DFT results

r²SCAN molecular dynamics predicts that a recoiling O atom in IGZO (Ga/Zn-ordered layered cell with b shortest and c longest, coordinated by 2 Ga and 2 Zn, 182-atom cell, 0 K, kick direction [0.54 1 0.46], 52° off the closest bond direction, missing the In atom 4.6 Å downrange by 1.1 Å, one MD trajectory at 14.3 eV recoil energy) (remark: may be off, as a trajectory didn't conserve energy well) has a kinetic energy of the struck atom (at 2.57 fs) of 13.60 eV, a kinetic energy of the struck atom (at 4.29 fs) of 12.53 eV, a kinetic energy of the struck atom (at 6.03 fs) of 11.37 eV, a kinetic energy of the struck atom (at 8.78 fs) of 10.14 eV, a kinetic energy of the struck atom (at 12.74 fs) of 8.81 eV and a kinetic energy of the struck atom (at 19.26 fs) of 5.72 eV.
r²SCAN molecular dynamics gives a recoiling C atom in silicon carbide (P6<sub>3</sub>mc, no. 186) (polytype 4H, site: one of the inequivalent positions, coordination: 4 Si, cell: 192 atoms at 0 K, recoil direction: [0.01 0.04 -0.05 1], angle to bonded-neighbor direction: 69°, impact parameter: 0.1 Å to Si lying 3.1 Å ahead, recoil energy: 67.5 eV, one run) a kinetic energy of the struck atom (at 2.4 fs) of 63.58 eV, a kinetic energy of the struck atom (at 3.44 fs) of 60.90 eV, a kinetic energy of the struck atom (at 4.86 fs) of 55.24 eV, a kinetic energy of the struck atom (at 7.12 fs) of 22.78 eV, a kinetic energy of the struck atom (at 10.87 fs) of 9.31 eV and a kinetic energy of the struck atom (at 16.29 fs) of 11.94 eV.